Calculated properties

With r2SCAN meta-GGA, we obtain for rhombohedral Hf$_3$Co$_8$Cu in R3m, No. 160 a fractional change in magnetic moment per fractional change in volume of 1.33 and a bulk modulus under hydrostatic loading of 177 GPa.